Simulation summary

Compound	Case	Method	Remark	Energy of the heaped or upright form less the flat-lying form [eV]
a 6-atom Cu cluster on Si(111), with one H on each top Si atom	unreacted with the surface	r²SCAN+rVV10	this method missed its lab check; a larger cell may hold a lower, longer shape; rests on an intact structure that is metastable against reacting with the surface	0.00
5-atom Mo cluster on the Co(0001) surface	not reacted with the substrate	r²SCAN+rVV10	this method missed its lab check; rests on an intact structure that is metastable against reacting with the surface	0.50
adsorbed tin cluster of 4 atoms on clean distorted cubic TaN(100)	not reacted with the substrate	GGA-PBEsol	the same calculation in r2SCAN+rVV10 missed its lab check; a soft, vacancy-free slab, unlike the real crystal	0.65
adsorbed palladium cluster of 4 atoms on single-layer WSe₂	not reacted with the substrate	rev-vdW-DF2	the same calculation in r2SCAN+rVV10 missed its lab check	-0.24
a 5-atom Mo cluster on Pt(111)	unreacted with the surface	GGA-PBEsol	the same calculation in r2SCAN+rVV10 missed its lab check; rests on an intact structure that is metastable against reacting with the surface	0.63
4-atom Mo cluster on the W(110) surface	not reacted with the substrate	r²SCAN+rVV10	this method missed its lab check	2.68
a 6-atom Ti cluster on monolayer h-BN	unreacted with the surface	rev-vdW-DF2	the same calculation in r2SCAN+rVV10 missed its lab check	-0.75
graphene-supported Rh_4 cluster	not reacted with the substrate	r²SCAN+rVV10	this method missed its lab check	-0.73
a 3-atom Ni cluster on hydroxylated α-Al2O3(0001), with 15.3 bridging OH per nm²	unreacted with the surface	rev-vdW-DF2	the same calculation in r2SCAN+rVV10 missed its lab check; the flat form isn't level	-0.58
supported Ru_2 cluster on bare α-MoO₃(010)	not reacted with the substrate	HSE06+D3(BJ)//r²SCAN+rVV10	the same calculation in r2SCAN+rVV10 missed its lab check; may include a change of the surface itself; an atom lies within the surface; the program warned about an electronic state	0.06
clean m-HfO₂(1̄11) surface with an adsorbed Ta_6 cluster	not reacted with the substrate	rev-vdW-DF2	the same calculation in r2SCAN+rVV10 missed its lab check; the flat form isn't level	-1.22
adsorbed aluminum cluster of 4 atoms on single-layer WS₂	not reacted with the substrate	GGA-PBEsol	the same calculation in r2SCAN+rVV10 missed its lab check	0.66
Ni_6 adsorbed on NH-for-N substituted TiN(111) (the next N layer fully replaced by NH)	not reacted with the substrate	RPBE	the same calculation in r2SCAN+rVV10 missed its lab check; a lower flat form between the capping groups may have been missed; a larger cell may hold a lower, longer shape; rests on an intact structure that is metastable against reacting with the surface; an idealized termination	-1.38
3-atom Au cluster on the Ag(111) surface	not reacted with the substrate	RPBE	the same calculation in r2SCAN+rVV10 missed its lab check	0.43
Pt_5 on clean TaC(100)	not reacted with the substrate	r²SCAN+rVV10	this method missed its lab check; a larger cell may hold a lower, longer shape	-0.28
Ir_5 on clean GaN(101̄0)	not reacted with the substrate	GGA-PBEsol	the same calculation in r2SCAN+rVV10 missed its lab check; a larger cell may hold a lower, longer shape	-0.10
Ti_4 supported on bare W₂N(001) with the tetragonal β-Mo₂N structure	not reacted with the substrate	GGA-PBEsol	the same calculation in r2SCAN+rVV10 missed its lab check; rests on an intact structure that is metastable against reacting with the surface; the surface is metastable, as it has a lower form	3.19
adsorbed W4 cluster on the basal plane of monolayer 1T-PtSe₂	not reacted with the substrate	HSE06+D3(BJ)//r²SCAN+rVV10	the same calculation in r2SCAN+rVV10 missed its lab check; rests on an intact structure that is metastable against reacting with the surface; the flat form isn't level	-0.48
5-atom In cluster on the Ta(110) surface	not reacted with the substrate	r²SCAN+rVV10	this method missed its lab check	0.73
5-atom Cu cluster on the Cu(111) surface	not reacted with the substrate	r²SCAN+rVV10	this method missed its lab check	0.59
a 5-atom Co cluster on Rh(111)	unreacted with the surface	r²SCAN+rVV10	this method missed its lab check; the slab's magnetism may be an artefact	1.01
6-atom Au cluster on bare W-terminated WC(0001)	not reacted with the substrate	r²SCAN+rVV10	this method missed its lab check; a larger cell may hold a lower, longer shape	0.68
Mn_2/α-cristobalite SiO₂(101) with 4.9 single Si–OH groups per nm²	not reacted with the substrate	HSE06+D3(BJ)//r²SCAN+rVV10	the same calculation in r2SCAN+rVV10 missed its lab check; the program warned about an electronic state; the heaped form may be barely stable, or a saddle; its magnetic state differs between methods	0.42
a 6-atom Ti cluster on bare β-Mo2N(001)	unreacted with the surface	RPBE	the same calculation in r2SCAN+rVV10 missed its lab check; rests on an intact structure that is metastable against reacting with the surface	0.77
Pt_5 on bare wz-ZnO(101̄0)	not reacted with the substrate	r²SCAN+rVV10	this method missed its lab check; the flat form isn't level	-0.07
Mo_6 on clean ZrN(100)	not reacted with the substrate	RPBE	the same calculation in r2SCAN+rVV10 missed its lab check; the program warned about an electronic state	-0.78
a 5-atom Au cluster on bare MgO(100)	unreacted with the surface	r²SCAN+rVV10	this method missed its lab check; the program warned about an electronic state; the flat form isn't level	-0.21
Ag_2 on unpassivated Ge(100) p(2×2) (buckled-dimer reconstruction)	not reacted with the substrate	r²SCAN+rVV10	this method missed its lab check; an atom lies within the surface	0.69
adsorbed antimony cluster of 4 atoms on single-layer MoS₂	not reacted with the substrate	rev-vdW-DF2	the same calculation in r2SCAN+rVV10 missed its lab check	-1.67
5-atom Au cluster on Ru(0001), with a full layer of H in fcc hollows	not reacted with the substrate	RPBE	the same calculation in r2SCAN+rVV10 missed its lab check; rests on an intact structure that is metastable against reacting with the surface; the flat form isn't level	-0.13
a 6-atom Ru cluster on bare TiC(100)	unreacted with the surface	GGA-PBEsol	the same calculation in r2SCAN+rVV10 missed its lab check	2.21
3-atom aluminum cluster on the bare (0001) face of β-Si₃N₄	not reacted with the substrate	r²SCAN+rVV10	this method missed its lab check; the surface is metastable, as it has a lower form	2.75